First-principles data

compound, space group, functional, remark, "energy of mixing ΔE_mix (reference states: Co₄C and Ir₄C, both in space group Pm-3m) [meV/atom]"
CoIr₃C, "P4/mmm, #123", PET-OMat-S (machine-learned potential), doubtful: the cell and its end members may not have kept one structure, -51.33